Calculated properties

| formula | case | theory | remark | ΔE<sub>seg</sub> for the lowest-energy segregation site, bulk NiSi<sub>2</sub> substitutional reference (negative = attractive) [eV] |
|---|---|---|---|---|
| Co replacing Ni at the Σ5 (310) symmetric tilt boundary about [001] in fluorite-structured NiSi<sub>2</sub> | 0.92 nm² per solute atom | r2SCAN | not checked against measurements | 0.16 |